Simulation summary

Crystal & Case & Theory & Remark & Result \\
\hline
HexSH adsorbed on W(110), with half a layer of O in threefold hollows (2×1) & coverage 0.88 per nm², intact & r²SCAN+rVV10 & at best metastable, as a reacted form is lower in r2SCAN+rVV10 & energy cost of deforming the surface to its adsorbed geometry 0.21 eV; molecular deformation energy on adsorption 0.07 eV; interaction energy of the deformed adsorbate and surface -1.93 eV; E_ads,nl (nonlocal dispersion part of the adsorption energy) -0.72 eV \\
SiH2(NMe2)2 adsorbed on bare monoclinic HfO2(-111) & coverage 0.76 per nm², intact & r²SCAN+rVV10 & - & energy cost of deforming the surface to its adsorbed geometry 1.37 eV; molecular deformation energy on adsorption 3.23 eV; interaction energy of the deformed adsorbate and surface -6.97 eV; E_ads,nl (nonlocal dispersion part of the adsorption energy) -0.79 eV \\
AlEt3 adsorbed on β-Si3N4(0001) with 6.0 NH2 and 6.0 NH per nm² & coverage 0.67 per nm², intact & r²SCAN+rVV10 & - & energy cost of deforming the surface to its adsorbed geometry 0.40 eV; molecular deformation energy on adsorption 0.45 eV; interaction energy of the deformed adsorbate and surface -2.47 eV; E_ads,nl (nonlocal dispersion part of the adsorption energy) -0.47 eV \\
HF on OH/H-terminated AlN(101̄0), one OH per top Al and one H per top N & coverage 1.08 per nm², intact & r²SCAN+rVV10 & the surface is metastable, as it has a lower form & energy cost of deforming the surface to its adsorbed geometry 0.26 eV; molecular deformation energy on adsorption 0.23 eV; interaction energy of the deformed adsorbate and surface -1.29 eV; E_ads,nl (nonlocal dispersion part of the adsorption energy) -0.09 eV; ΔZPE_ads 0.07 eV; highest harmonic vibrational frequency of the adsorbate 2261 cm-1 \\
amorphous SiO₂ with 4.1 F per nm², with adsorbed AlCl₃ & coverage 0.69 per nm², intact & r²SCAN+rVV10 & one small patch, and a learned potential made the glass; the surface is metastable, as it has a lower form & energy cost of deforming the surface to its adsorbed geometry 0.21 eV; molecular deformation energy on adsorption 0.21 eV; interaction energy of the deformed adsorbate and surface -1.31 eV; E_ads,nl (nonlocal dispersion part of the adsorption energy) -0.24 eV; ΔZPE_ads 0.03 eV; highest harmonic vibrational frequency of the adsorbate 583 cm-1 \\
AsH₃ adsorbed on the clean, buckled-dimer Ge(100)-p(2×2) surface & coverage 0.78 per nm², intact & r²SCAN+rVV10 & at best metastable, as a reacted form is lower in r2SCAN+rVV10 & energy cost of deforming the surface to its adsorbed geometry 0.09 eV; molecular deformation energy on adsorption 0.12 eV; interaction energy of the deformed adsorbate and surface -1.03 eV; E_ads,nl (nonlocal dispersion part of the adsorption energy) -0.18 eV; ΔZPE_ads 0.05 eV; highest harmonic vibrational frequency of the adsorbate 2257 cm-1 \\
PhSH adsorbed on Ru(0001), with a full layer of H in fcc hollows & coverage 0.99 per nm², intact & r²SCAN+rVV10 & - & energy cost of deforming the surface to its adsorbed geometry 0.01 eV; molecular deformation energy on adsorption 0.00 eV; interaction energy of the deformed adsorbate and surface -0.78 eV; E_ads,nl (nonlocal dispersion part of the adsorption energy) -0.55 eV \\
SiH₃ adsorbate on a hydroxylated α-Al₂O₃(0001) surface with a bridging OH coverage of 15.3 per nm² & coverage 0.73 per nm², intact & r²SCAN+rVV10 & - & energy cost of deforming the surface to its adsorbed geometry 0.01 eV; molecular deformation energy on adsorption 0.00 eV; interaction energy of the deformed adsorbate and surface -0.31 eV; E_ads,nl (nonlocal dispersion part of the adsorption energy) -0.15 eV; ΔZPE_ads 0.05 eV; highest harmonic vibrational frequency of the adsorbate 2229 cm-1 \\
ethanethiol inhibitor adsorbed on uncovered Co(0001) & coverage 1.19 per nm², intact & r²SCAN+rVV10 & at best metastable, as a reacted form is lower in r2SCAN+rVV10 & energy cost of deforming the surface to its adsorbed geometry 0.12 eV; molecular deformation energy on adsorption 0.03 eV; interaction energy of the deformed adsorbate and surface -1.59 eV; E_ads,nl (nonlocal dispersion part of the adsorption energy) -0.38 eV \\
acetic acid adsorbed on Si(100)-(2×1), with one H on each dimer atom & coverage 0.85 per nm², intact & r²SCAN+rVV10 & at best metastable, as a reacted form is lower in r2SCAN+rVV10 & energy cost of deforming the surface to its adsorbed geometry 0.01 eV; molecular deformation energy on adsorption 0.01 eV; interaction energy of the deformed adsorbate and surface -0.38 eV; E_ads,nl (nonlocal dispersion part of the adsorption energy) -0.21 eV \\
HfCp2Me2 adsorbed on TiN(111), with a full layer of O in the places of the next N, and H on one O in three & coverage 1.08 per nm², intact & r²SCAN+rVV10 & an idealized termination & energy cost of deforming the surface to its adsorbed geometry 0.03 eV; molecular deformation energy on adsorption 0.07 eV; interaction energy of the deformed adsorbate and surface -1.10 eV; E_ads,nl (nonlocal dispersion part of the adsorption energy) -0.62 eV \\
InMe3 adsorbed on Si0.5Ge0.5(100)-(2×1), with one H on each dimer atom & coverage 0.82 per nm², intact & r²SCAN+rVV10 & one random arrangement of the alloy; at best metastable, as a reacted form is lower in r2SCAN+rVV10 & energy cost of deforming the surface to its adsorbed geometry 0.02 eV; molecular deformation energy on adsorption 0.01 eV; interaction energy of the deformed adsorbate and surface -0.57 eV; E_ads,nl (nonlocal dispersion part of the adsorption energy) -0.32 eV \\
ZrCl4 adsorbed on bare β-Ga2O3(010) & coverage 0.73 per nm², intact & r²SCAN+rVV10 & the surface is metastable, as it has a lower form; at best metastable, as a reacted form is lower in r2SCAN+rVV10; a bond of the surface opens & energy cost of deforming the surface to its adsorbed geometry 1.82 eV; molecular deformation energy on adsorption 2.76 eV; interaction energy of the deformed adsorbate and surface -8.45 eV; E_ads,nl (nonlocal dispersion part of the adsorption energy) -0.55 eV; ΔZPE_ads 0.04 eV; highest harmonic vibrational frequency of the adsorbate 410 cm-1 \\
imidazole adsorbed on bare θ-TaN(0001), ending in Ta & coverage 1.12 per nm², intact & r²SCAN+rVV10 & the surface is metastable, as it has a lower form & energy cost of deforming the surface to its adsorbed geometry 0.16 eV; molecular deformation energy on adsorption 3.79 eV; interaction energy of the deformed adsorbate and surface -7.79 eV; E_ads,nl (nonlocal dispersion part of the adsorption energy) -0.56 eV \\
RuCp2 adsorbed on bare RuAl(110) & coverage 1.00 per nm², intact & r²SCAN+rVV10 & at best metastable, as a reacted form is lower in r2SCAN+rVV10 & energy cost of deforming the surface to its adsorbed geometry 0.07 eV; molecular deformation energy on adsorption 0.15 eV; interaction energy of the deformed adsorbate and surface -1.18 eV; E_ads,nl (nonlocal dispersion part of the adsorption energy) -0.55 eV \\
SnCl₄ on freestanding 1L-MoS₂ & coverage 0.72 per nm², intact & r²SCAN+rVV10 & - & energy cost of deforming the surface to its adsorbed geometry 0.00 eV; molecular deformation energy on adsorption 0.00 eV; interaction energy of the deformed adsorbate and surface -0.42 eV; E_ads,nl (nonlocal dispersion part of the adsorption energy) -0.33 eV; ΔZPE_ads 0.01 eV; highest harmonic vibrational frequency of the adsorbate 397 cm-1 \\
PCl₃ on the bare copper (111) surface & coverage 1.14 per nm², intact & r²SCAN+rVV10 & at best metastable, as a reacted form is lower in r2SCAN+rVV10 & energy cost of deforming the surface to its adsorbed geometry 0.02 eV; molecular deformation energy on adsorption 0.00 eV; interaction energy of the deformed adsorbate and surface -1.18 eV; E_ads,nl (nonlocal dispersion part of the adsorption energy) -0.44 eV; ΔZPE_ads 0.01 eV; highest harmonic vibrational frequency of the adsorbate 465 cm-1 \\
InMe3 adsorbed on bare monoclinic ZrO2(-111) & coverage 0.75 per nm², intact & r²SCAN+rVV10 & - & energy cost of deforming the surface to its adsorbed geometry 0.28 eV; molecular deformation energy on adsorption 0.39 eV; interaction energy of the deformed adsorbate and surface -2.18 eV; E_ads,nl (nonlocal dispersion part of the adsorption energy) -0.44 eV \\
CF₄ adsorption complex on hydroxylated wz-ZnO(101̄0) (3.0 terminal OH/nm², 3.0 bridging OH/nm², 3.0 H₂O/nm²) & coverage 0.75 per nm², intact & r²SCAN+rVV10 & - & energy cost of deforming the surface to its adsorbed geometry 0.00 eV; molecular deformation energy on adsorption 0.00 eV; interaction energy of the deformed adsorbate and surface -0.31 eV; E_ads,nl (nonlocal dispersion part of the adsorption energy) -0.19 eV; ΔZPE_ads 0.01 eV; highest harmonic vibrational frequency of the adsorbate 1242 cm-1 \\
EtOH adsorbed on amorphous Si2N2O with 1.7 NH2, 3.4 OH and 3.4 NH per nm² & coverage 0.85 per nm², intact & r²SCAN+rVV10 & one small patch, and a learned potential made the glass; the surface is metastable, as it has a lower form & energy cost of deforming the surface to its adsorbed geometry 0.15 eV; molecular deformation energy on adsorption 0.02 eV; interaction energy of the deformed adsorbate and surface -1.12 eV; E_ads,nl (nonlocal dispersion part of the adsorption energy) -0.20 eV \\
SiH4 adsorbed on GaN(10-10), with one OH on each top Ga and one H on each top N & coverage 1.01 per nm², intact & r²SCAN+rVV10 & - & energy cost of deforming the surface to its adsorbed geometry 0.01 eV; molecular deformation energy on adsorption 0.00 eV; interaction energy of the deformed adsorbate and surface -0.34 eV; E_ads,nl (nonlocal dispersion part of the adsorption energy) -0.17 eV; ΔZPE_ads 0.05 eV; highest harmonic vibrational frequency of the adsorbate 2240 cm-1 \\
SiCl4 adsorbed on bare anatase TiO2(001) & coverage 0.78 per nm², intact & r²SCAN+rVV10 & the real surface's reconstruction is left out; at best metastable, as a reacted form is lower in r2SCAN+rVV10 & energy cost of deforming the surface to its adsorbed geometry 1.62 eV; molecular deformation energy on adsorption 3.11 eV; interaction energy of the deformed adsorbate and surface -6.70 eV; E_ads,nl (nonlocal dispersion part of the adsorption energy) -0.43 eV; ΔZPE_ads 0.03 eV; highest harmonic vibrational frequency of the adsorbate 895 cm-1 \\
Mo(CO)₆ on freestanding 1L-WSe₂ & coverage 0.66 per nm², intact & r²SCAN+rVV10 & - & energy cost of deforming the surface to its adsorbed geometry 0.00 eV; molecular deformation energy on adsorption 0.00 eV; interaction energy of the deformed adsorbate and surface -0.37 eV; E_ads,nl (nonlocal dispersion part of the adsorption energy) -0.32 eV \\
HBr on amorphous InGaZnO₄ with 6.9 OH/nm² & coverage 0.86 per nm², intact & r²SCAN+rVV10 & one small patch, and a learned potential made the glass; the surface is metastable, as it has a lower form; at best metastable, as a reacted form is lower in r2SCAN+rVV10 & energy cost of deforming the surface to its adsorbed geometry 0.08 eV; molecular deformation energy on adsorption 0.05 eV; interaction energy of the deformed adsorbate and surface -0.60 eV; E_ads,nl (nonlocal dispersion part of the adsorption energy) -0.17 eV; ΔZPE_ads 0.04 eV; highest harmonic vibrational frequency of the adsorbate 1854 cm-1 \\